{"formula": "a-InGaZnO4 (low density, 5.53 g/cc)", "case": "Ga atom (bonded to 4 O; to 6 O without the defect; 2.09 Å from the defect) at an O vacancy (charge +2; the missing O was bonded to 2 Ga and 1 Zn; nearest metals Ga at 1.8 Å, Zn at 2.0 Å, Ga at 2.1 Å, Ga at 3.3 Å and Ga at 3.7 Å)", "xc": "HSE06 on r2SCAN geometries", "remark": "such values missed their lab check; a learned potential made the glass", "gallium-71 quadrupolar coupling C_Q [MHz]": 20.5}